Simulation summary

We ran PBEsol on rescaled r2SCAN geometries on a free-standing 3.15 nm thick (100) film of PtAl2 (Fm-3m) (21 atomic layers, both faces Al-terminated, 300 K, current along [001]) (remark: not checked against measurements) and found that its ballistic conductance per width (Fermi level shifted by -0.2 eV) is 33.8 G₀/nm, its ballistic conductance per width (Fermi level shifted by -0.1 eV) is 33.5 G₀/nm, its ballistic conductance per width (Fermi level shifted by +0.1 eV) is 31.8 G₀/nm and its ballistic conductance per width (Fermi level shifted by +0.2 eV) is 32.8 G₀/nm.

We ran DD-PBE0 on HSE06 geometries on the nitrogen–lanthanum complex (N(O)–La(Zr)) in zirconium(IV) silicate (ZrSiO4) (I4_1/amd) (+1 charge state, S = 1/2, symmetry close to C1) (remark: a lower, rearranged state exists) and found that its net spin on all the La atoms is 0.02 electrons, its net spin on all the N atoms is 0.68 electrons, its net spin on all the O atoms is 0.29 electrons, its net spin on all the Si atoms is 0.01 electrons and its net spin on all the Zr atoms is 0.01 electrons.

When FE ZrO2(001) (Pca2_1) between Si-terminated WSi2(001) plates with no voltage across them (8 cation planes thick, tetragonal WSi2 strained to fit the film, abrupt single-domain model, polarization counted from cubic fluorite) is calculated with r2SCAN+rVV10 (remark: not checked against measurements), the lower principal strain of the electrode to fit the film (positive if tensile) is -0.2 % and the higher principal strain of the electrode to fit the film (positive if tensile) is 4.0 %.

When the Se-for-N substitution at a threefold N bonded to two Al and one Ga, close to the interface between SiO2 and the polar faces of Al0.25Ga0.75N (N-face Al0.25Ga0.75N(000-1)/SiO2, interface no. 2, 1.0 Å on the Al0.25Ga0.75N side) is calculated with HISS (remark: one site in one model; shallow levels aren't counted; includes a wider rearrangement of the stack; its depth differs with its charge), the stable charge with the Fermi level at the VBM of Al0.25Ga0.75N is 2 e and the stable charge with the Fermi level at the CBM of Al0.25Ga0.75N is 0.00 e.

We ran HSE06 on r2SCAN geometries on a Ga atom (bonded to 4 O; 3.14 Å from the defect) at an O vacancy with one H 4.1 Å away (charge +1; as H on metal; the missing O was bonded to 3 Ga; the metals nearest to the vacant site are Ga at 2.2 Å, Ga at 2.6 Å, Ga at 2.9 Å, Ga at 3.1 Å and Ga at 3.1 Å) in amorphous oxide of In and Ga in the atomic ratio 1:5 (remark: such values missed their lab check; a learned potential made the glass) and found that its quadrupole coupling C_Q of ⁷¹Ga is 19.5 MHz.

We ran r2SCAN+rVV10 on CF2 on bare WC(0001) (W termination) (coverage 1.14 × 10¹⁴ cm⁻², molecular state) (remark: this method missed its lab check; at best metastable, as a reacted form is lower in r2SCAN+rVV10) and found that its adsorption energy (negative if bound) is -2.91 eV.

When one N2 molecule in a-As2Se3 is calculated with PBE0-D3(BJ) on r2SCAN+rVV10 geometries (remark: not checked against measurements; a learned potential made the glass; in some cells one of the path's saddles is unconfirmed, so the barrier may be too low, or a lower path may be missing, or the top is approximate, as no saddle converged, or what the saddle joins is unconfirmed, or the barrier is only a lower bound for its path), the barrier to permeation (highest point of the easiest path through the glass, relative to the free gas, median over 5 cells) is 0.86 eV and the barrier to diffusion (highest point of the easiest path through the glass, relative to the lowest site, median over 5 cells) is 0.98 eV.

When tungsten(IV) sulfide (WS2) (P6_3/mmc) (2H, uniaxial tensile stress along [10-10]) is calculated with r2SCAN+rVV10, the transverse strain (perpendicular to the load and to [-12-10], at 1% tensile strain) is -0.1 %, the transverse strain (perpendicular to the load and to [-12-10], at 2.5% tensile strain) is -0.4 %, the transverse strain (perpendicular to the load and to [-12-10], at 5% tensile strain) is -0.8 %, the transverse strain (perpendicular to the load and to [-12-10], at 7.5% tensile strain) is -1.3 %, the transverse strain (perpendicular to the load and to [-12-10], at 10% tensile strain) is -1.7 % and the transverse strain (perpendicular to the load and to [-12-10], at 12.5% tensile strain) is -2.1 %.

When a surface Hf atom (bonded to 6 O; 0.9 Å below the adsorbate-free surface's top heavy atom) beside reacted H2O2 (split into HO2 (on Hf) and H (on O)) on HfO2(001) (monoclinic, clean surface) (at a coverage of 0.95/nm²) is calculated with PBEsol ΔSCF on r2SCAN+rVV10 geometries (remark: its lab check passed, but had no case like this; the surface is metastable, as it has a lower form; its calibration, in a metal, may not carry over; other products may be lower; less sure for a transition metal in a compound), the core-level Hf 4f7/2 binding energy (from the vacuum level of the adsorbate-free surface, calibrated to one measured line) is 21.82 eV.

When a surface Ta atom (bonded to 5 N, and to Si of the adsorbate; 0.6 Å below the adsorbate-free surface's top heavy atom) beside intact adsorbed SiCl4 on clean (100) facet of the cubic polymorph of TaN (distorted structure) (at a coverage of 0.65/nm²) is calculated with r2SCAN ΔSCF on r2SCAN+rVV10 geometries (remark: its lab check passed, but had no case like this; the thin slab distorts; the surface is metastable, as it has a lower form; partly dissociated, with a bond stretched by over 18%; the slab is probably too thin, so it may be 0.4 eV off; at best metastable, as a reacted form is lower), the core-level Ta 4f7/2 binding-energy shift (relative to the substrate's own line) is -0.15 eV, the initial-state part of the Ta 4f7/2 shift (relative to the substrate's own line) is -0.21 eV and the final-state (screening) part of the Ta 4f7/2 shift (relative to the substrate's own line) is 0.06 eV.

When the gas-phase protolysis Ti(N(CH3)2)2Cl2 + CH3OH → Ti(N(CH3)2)(CH3O)Cl2 + HN(CH3)2 is calculated with ωB97X-D3(BJ), the Ti-N distance (reacting bond in the first reactant) is 1.84 Å, the Ti-N Mayer bond order (reacting bond in the first reactant) is 1.15, the Hirshfeld charge on the Ti in the first reactant is 0.45 e, the H-O distance (reacting bond in the second reactant) is 0.96 Å and the H-O Mayer bond order (reacting bond in the second reactant) is 0.98.

When Si-Si bond cleavage in SiH(SiH3)2-SiH3 (a cluster model of silicon) by F⁻ in aqueous solution (cluster-continuum, 1 added explicit waters, etchant at 1 M, addition–elimination via an adduct) is calculated with ωB97M-V/SMD//B3LYP-D4 (remark: this method missed its lab check; no saddle was found, so a constrained structure stands in for it; with so few waters the separated reactants lie too high, so the etchant seems too reactive), the electronic energy of the first transition state relative to the separated reactants (Si-F forms) is -22.1 kJ/mol.

We ran PBEsol ΔSCF on HSE06 geometries on an added F atom (bonded to 1 Si at 1.67 Å; 0.6 Å into the amorphous SiO2 from the interface) at a regular Si-Si bond with added F (charge -1; 0.3 Å into the amorphous SiO2 from the interface) in a stack of SiO2 layer on the (001) surface of silicon (remark: atoms' shifts narrowly missed their lab check; one small model of the interface; the passivant doesn't stay bonded at the defect) and found that its core-level F 1s binding energy (from the valence band maximum of Si, calibrated to one measured line) is 684.00 eV.

We ran r2SCAN+rVV10 on a Co atom (in C5H5Co; bonded to 5 C, and to 4 Mo of the surface) of the adsorbed product of the step CoCp2 → Co(C5H5)* + C5H5* on bare Mo(110) (coverage 0.89 per nm²) (remark: the product may have lower forms) and found that its shortest bond length Co-C is 2.09 Å, its longest bond length Co-C is 2.12 Å, its shortest bond length Co-Mo (to the surface) is 2.34 Å, its longest bond length Co-Mo (to the surface) is 2.82 Å and its height above the adsorbate-free surface's top heavy atom is 1.8 Å.

We ran PBE0-D3(BJ)/SMD//B3LYP-D4 on the aqueous cleavage of the Sn-O bond of Sn(CH3)2(OH)-OSn(OH)2CH3 (a cluster model of a tin-oxo resist) by H2O2 (keeping its O-O bond) (3 further explicit waters, etchant at 1 mol/L, a path on which the metal first binds the new group) (remark: this method missed its lab check; includes the metal's uptake of water; the metal may hold too few waters; forms with a further bridge, which can be much lower, were left out) and found that its Gibbs energy of the reactant complex relative to the separated reactants (25 °C) is -2.5 kJ/mol, its Gibbs energy of the first transition state relative to the separated reactants (Sn-O forms and H transfer, 25 °C) is 17.4 kJ/mol, its Gibbs energy of the intermediate relative to the separated reactants (with the bond whole and a new group other than water on the metal, 25 °C) is -3.6 kJ/mol and its Gibbs energy of the product complex relative to the separated reactants (25 °C) is 2.0 kJ/mol.

We ran PBEsol on rescaled r2SCAN geometries on a free-standing (110) nanofilm (thickness 1.14 nm) of tungsten silicide (WSi2) (I4/mmm) (5 layers of atoms, upper face decorated with ordered oxygen adatoms (5.6 nm⁻²), J ∥ [1-1-1], T = 300 K) (remark: not checked against measurements) and found that its ballistic conductance per width (Fermi level shifted by -0.2 eV) is 6.65 G₀/nm, its ballistic conductance per width (Fermi level shifted by -0.1 eV) is 6.23 G₀/nm, its ballistic conductance per width (Fermi level shifted by +0.1 eV) is 5.24 G₀/nm and its ballistic conductance per width (Fermi level shifted by +0.2 eV) is 4.66 G₀/nm.

When an In atom (bonded to 5 O; 3.27 Å from the defect) at an O vacancy (charge +2; the missing O was bonded to 1 In and 3 Zn; nearest metals Zn at 2.1 Å, Zn at 2.1 Å, In at 2.5 Å, Zn at 2.8 Å and In at 3.3 Å) in amorphous oxide of In and Zn in the atomic ratio 1:3 is calculated with LAK on r2SCAN geometries (remark: such values missed their lab check, which had only other elements; a learned potential made the glass), the quadrupole coupling C_Q of ¹¹⁵In is -91 MHz.

We ran r2SCAN on a Zn atom (bonded to 4 O; 3.12 Å from the defect) at an O vacancy holding two H (charge +2; as one H on metal and a hydroxyl; the missing O was bonded to 2 Ga and 1 Zn; nearest metals Ga at 1.7 Å, Zn at 2.1 Å, Ga at 2.9 Å, Ga at 3.1 Å and Zn at 3.3 Å) in amorphous In-Ga-Zn-O (In:Ga:Zn = 1:2:1) (remark: not checked against measurements; a learned potential made the glass; includes a lasting rearrangement of the glass; without the cell's charged background, about 0.2 eV higher per unit of positive charge; with the core hole its sign may differ) and found that its initial-state Zn 1s binding-energy shift (relative to its element's mean in the defect-free film) is 0.17 eV and its initial-state Zn 1s binding-energy shift (relative to the same atom without the defect) is 0.24 eV.

We ran r2SCAN on an O atom (bonded to 1 Ga and 3 Zn; 3.79 Å from the defect) at an O vacancy (charge +2; the missing O was bonded to 2 Ga and 2 Zn; nearest metals Zn at 2.1 Å, Ga at 2.5 Å, Ga at 2.6 Å, Ga at 2.6 Å and Zn at 2.7 Å) in amorphous Ga-Zn oxide (Ga:Zn = 1:2) (remark: not checked against measurements; a learned potential made the glass; without the cell's charged background, about 0.2 eV higher per unit of positive charge; with the core hole its sign may differ) and found that its initial-state O 1s binding-energy shift (relative to its element's mean in the defect-free film) is 0.35 eV and its initial-state O 1s binding-energy shift (relative to the same atom without the defect) is 0.18 eV.

When a MgO/ZnO superlattice (rock salt, (001) orientation) (alternating layers 3 and 1 cation planes thick, unstressed, P4/mmm structure, pseudocubic setting with a ≤ b) is calculated with PBEsol (remark: the same calculation in PBEsol on the r2SCAN+rVV10 structure missed its lab check), the optical permittivity along a is 3.70, the optical permittivity along b is 3.70 and the optical permittivity along c is 3.60.

When the tetragonal (P42/nmc) phase of HfO2 doped with Ho on 18.8% of cation sites, with 4.69% of the O sites vacant for charge compensation (fully relaxed Hf26Ho6O61 supercell, one special quasi-random structure) is calculated with HSE06 (remark: the same calculation in r2SCAN+rVV10 missed its lab check; the tetragonal cell is distorted, and is tetragonal only on average; linear only in small fields; nearer to cubic than to tetragonal), the mean static permittivity (at fixed strain) is 27.9, the lowest principal static permittivity (at fixed strain) is 24.9, the middle principal static permittivity (at fixed strain) is 25.6 and the highest principal static permittivity (at fixed strain) is 33.1.

We ran rev-vdW-DF2 on Al(dmap)Cl2 adsorbed on Al/Cu-terminated θ-CuAl2(101) (dmap: 1-dimethylamino-2-propoxide) (remark: this method missed its lab check) and found that its adsorption energy (negative if bound) is -1.68 eV and its formation energy (against Al(s), CH4(g), H2O(g), NH3(g), HCl(g) and H2(g)) is -1.19 eV.

We ran r2SCAN+rVV10 on the reaction Sn* + 4 F* + Hdmae(g) → Sn vacancy + SnF3(dmae)(g) + HF(g) (dmae = 2-dimethylaminoethoxide) at a top Sn atom (originally bonded to 6 F) on SnF4 (001) (A = 1.65 nm² per surface cell) (remark: this method missed its lab check on which materials etch) and found that its overall reaction energy per atom removed is 3.67 eV.

When a lithium dopant on a zirconium site (Li(Zr)) in monoclinic zirconium(IV) oxide (charge -2, spin 1/2, about C1 symmetry, nucleus: O with 2 Zr at 1.96 to 1.99 Å and 1 Li at 2.15 Å, 2.82 Å from the atom with the most spin) is calculated with PBEsol on HSE06 geometries (remark: this charge is never the stable one), the isotropic ¹⁷O hyperfine coupling a is -3.81 MHz, the axial ¹⁷O hyperfine coupling b (A∥ = a + 2b) is -8.61 MHz, the quadrupole coupling eQVzz/h of ¹⁷O is 1.22 MHz and the net spin on the atom (in its Voronoi cell) is 0.054 electrons.

We ran r2SCAN on an O atom (neighbours Ga at 1.86 Å (which has 4 O), In at 2.10 Å (4 O), In at 2.12 Å (5 O); 2.66 Å from the defect) at an O vacancy holding one H (charge 0; as H on metal; the missing O was bonded to 1 In, 1 Ga and 1 Zn; nearest metals Ga at 1.7 Å, Zn at 2.2 Å, In at 2.3 Å, Ga at 2.8 Å and Ga at 3.3 Å) in low-density amorphous structure of InGaZnO4 at 5.53 grams per cubic centimetre (remark: not checked against measurements; a learned potential made the glass; it may ionize in a larger cell; this form is never the stable one in HSE06) and found that its isotropic ¹⁷O hyperfine coupling is -83.0 MHz, its principal ¹⁷O hyperfine value (smallest in size) is -71.0 MHz, its principal ¹⁷O hyperfine value (middle in size) is -71.0 MHz and its principal ¹⁷O hyperfine value (largest in size) is -105 MHz.

When C on O's site next to Y on Al's site in alpha-Al2O3 (R-3c) (charge 0, spin 1, about C1 symmetry, nucleus: Al with 5 O at 1.85 to 2.03 Å and 1 C at 1.93 Å, 1.93 Å from the atom with the most spin) is calculated with r2SCAN on HSE06 geometries (remark: the isotropic part lacks core polarization), the isotropic ²⁷Al hyperfine coupling a is -30.2 MHz and the axial ²⁷Al hyperfine coupling b (A∥ = a + 2b) is 1.28 MHz.

We ran r2SCAN on HSE06 geometries on C on Si's site next to Hf on Si's site in α-quartz SiO2 (P3221) (charge +1, spin 1/2, about C1 symmetry, nucleus: Si with 4 O at 1.60 to 1.62 Å, 3.38 Å from the atom with the most spin) (remark: the isotropic part lacks core polarization) and found that its isotropic ²⁹Si hyperfine coupling a is 1.74 MHz and its axial ²⁹Si hyperfine coupling b (A∥ = a + 2b) is -0.57 MHz.

We ran r2SCAN on an O atom (bonded to 1 In and 2 Ga; 3.33 Å from the defect) at interstitial H (charge +1; as a hydroxyl; nearest metals In at 2.7 Å, In at 2.7 Å, In at 2.8 Å, Ga at 3.0 Å and Ga at 3.4 Å) in amorphous In-Ga oxide (In:Ga = 1:1) (remark: such values missed their lab check; a learned potential made the glass) and found that its quadrupole coupling C_Q of ¹⁷O is 5.30 MHz and its field-gradient asymmetry η is 0.70.

We ran HSE06 on the scandium–hafnium complex (Sc(Al)–Hf(Al)) in wurtzite aluminium nitride (P6_3mc) (charge 0, spin 1/2, about C1 symmetry, nucleus: Hf with 4 N at 2.02 to 2.09 Å, part of the defect, 3.02 Å from the atom with the most spin) (remark: hardly checked against measurements for such a metal; the isotropic part lacks core polarization) and found that its principal ¹⁷⁷Hf hyperfine value (smallest in size) is 45.9 MHz, its principal ¹⁷⁷Hf hyperfine value (middle in size) is 53.2 MHz and its principal ¹⁷⁷Hf hyperfine value (largest in size) is 123 MHz.

We ran HSE06 ΔSCF on r2SCAN geometries on B on Ge's site next to Sb on Ge's site in diamond-cubic Ge (Fd-3m) (at the measured lattice, charge 0, atom: Ge with 3 Ge at 2.44 to 2.46 Å and 1 Sb at 2.65 Å, 2.6 Å from the defect) (remark: such values missed their lab check; one k-point can split like atoms by about 0.3 eV) and found that its core-level Ge 2p binding-energy shift (relative to the perfect crystal) is 0.19 eV.

When a vacuum-separated Hf0.5Zr0.5O2 (111) slab containing 5 cation planes and constructed from the non-centrosymmetric orthorhombic structure (space group Pca2_1) ([001] polar axis, Hf and Zr on alternating atomic planes, HF adsorbed on both surfaces at 4 per 45 Å² each) is calculated with PBEsol on r2SCAN+rVV10 geometries (remark: not checked against measurements; some molecules are loosely bound and turn easily; sensitive to the arrangement of H), the vacuum level at the polarization's positive face minus that at its negative face is -2.30 eV.

When interstitial H in cubic BAs (F-43m) (charge -1, C3v symmetry) is calculated with r2SCAN, the bond length H-B (at the defect, 64-site cell, one k-point) is 1.202 Å and the net spin moment is 0 μB.